Computed values

formula; case; method; remark; quadrupole coupling C_Q of ⁶⁷Zn [MHz]; field-gradient asymmetry η
low-density amorphous structure of InGaZnO4 at 5.53 grams per cubic centimetre; "Zn atom (bonded to 5 O; 2.62 Å from the defect) at interstitial H (charge -1; as H on metal; nearest metals Zn at 1.6 Å, Zn at 2.0 Å, Zn at 2.6 Å, Ga at 3.1 Å and Ga at 3.2 Å)"; r2SCAN; "such values missed their lab check; a learned potential made the glass; usually not the lowest form at this charge"; -25.4; 0.51